Calculated properties

Formula	Symmetry	Functional	Remark	Energy of mixing from SrRu2O6 and SrOs2O6 in the P-31m structure [meV/atom]
SrOsRuO6	P312	DFT (r2SCAN)	doubtful	-36.14